{"compound": "FeB-type PtY", "system": "(100) facet, Pt termination above Y", "method": "DFT (r2SCAN)", "isotropic part of the surface stress tensor (positive for tension) [N/m]": 1.1}
{"compound": "HfTaSn", "space_group": "I4/mmm", "system": "(001) surface, ending in Hf over Sn", "method": "DFT (r2SCAN)", "isotropic part of the surface stress tensor (positive for tension) [N/m]": -1.9}
{"compound": "KSb2Se4", "space_group": "P-1", "system": "(011) surface, ending in Se over Se and K", "method": "r2SCAN+rVV10", "isotropic part of the surface stress tensor (positive for tension) [N/m]": -0.1}
{"compound": "Al11Cr4", "space_group": "No. 2", "system": "(10-1) facet, Al termination above Al and CrAl3", "method": "DFT (r2SCAN)", "isotropic part of the surface stress tensor (positive for tension) [N/m]": -0.1}
{"compound": "Ni2Sb2Sr", "space_group": "No. 139", "system": "(101) facet, Sb termination above Ni", "method": "DFT (r2SCAN)", "isotropic part of the surface stress tensor (positive for tension) [N/m]": 1.6}
{"compound": "S2Yb", "space_group": "No. 2", "system": "(10-2) facet, 7 S termination above S", "method": "DFT (r2SCAN)", "isotropic part of the surface stress tensor (positive for tension) [N/m]": 1.6}
{"compound": "Na2CoGeO4", "space_group": "Pc", "system": "(010) surface, ending in O over NaCo, O and O", "method": "r2SCAN+U", "isotropic part of the surface stress tensor (positive for tension) [N/m]": 0.0}
{"compound": "FePTa", "space_group": "No. 62", "system": "(210) facet, P termination above Ta", "method": "DFT (r2SCAN)", "isotropic part of the surface stress tensor (positive for tension) [N/m]": 3.2}
{"compound": "Ru2FeSn", "space_group": "Fm-3m", "system": "(111) surface, ending in half a plane of Fe over Ru", "method": "DFT (r2SCAN)", "isotropic part of the surface stress tensor (positive for tension) [N/m]": 0.1}
{"compound": "CPV3", "space_group": "No. 63", "system": "(130) facet, P termination above V", "method": "DFT (r2SCAN)", "isotropic part of the surface stress tensor (positive for tension) [N/m]": 2.7}
{"compound": "Cu2GeMgTe4", "space_group": "No. 121", "system": "(101) facet, half a plane of Mg termination above Te", "method": "r2SCAN+rVV10", "isotropic part of the surface stress tensor (positive for tension) [N/m]": -0.2}
{"compound": "spherocobaltite (cobalt carbonate)", "system": "(10-14) facet, O termination above CoCO", "method": "r2SCAN+U", "isotropic part of the surface stress tensor (positive for tension) [N/m]": 1.7}